{"compound": "glassy molybdenum-tantalum-silicon (50 at.% Mo, 18 at.% Ta and 32 at.% Si)", "method": "r²SCAN", "remark": "a learned potential made the glass", "specific electrical resistance at 300 K (Kubo-Greenwood) [μΩ·cm]": 174}
{"compound": "Ta₃N glass", "method": "r²SCAN", "remark": "a learned potential made the glass; some cells are partly ordered", "specific electrical resistance at 300 K (Kubo-Greenwood) [μΩ·cm]": 201}
{"compound": "glassy molybdenum-zinc-aluminum-boron (44 at.% Mo, 18 at.% Zn, 12 at.% Al and 26 at.% B)", "method": "r²SCAN", "remark": "a learned potential made the glass", "specific electrical resistance at 300 K (Kubo-Greenwood) [μΩ·cm]": 183}
{"compound": "amorphous Ni60B40", "method": "r²SCAN", "remark": "a learned potential made the glass", "specific electrical resistance at 300 K (Kubo-Greenwood) [μΩ·cm]": 168}
{"compound": "glassy copper-yttrium (57 at.% Cu and 43 at.% Y)", "method": "r²SCAN", "remark": "a learned potential made the glass", "specific electrical resistance at 300 K (Kubo-Greenwood) [μΩ·cm]": 157}
{"compound": "amorphous Zr66Si34", "method": "r²SCAN", "remark": "a learned potential made the glass", "specific electrical resistance at 300 K (Kubo-Greenwood) [μΩ·cm]": 202}
{"compound": "glassy calcium-zirconium-titanium-phosphorus (59 at.% Ca, 20 at.% Zr, 16 at.% Ti and 5 at.% P)", "method": "r²SCAN", "remark": "a learned potential made the glass; the alloy has partly unmixed", "specific electrical resistance at 300 K (Kubo-Greenwood) [μΩ·cm]": 159}
{"compound": "glassy tungsten-niobium-silicon (57 at.% W, 12 at.% Nb and 31 at.% Si)", "method": "r²SCAN", "remark": "a learned potential made the glass", "specific electrical resistance at 300 K (Kubo-Greenwood) [μΩ·cm]": 178}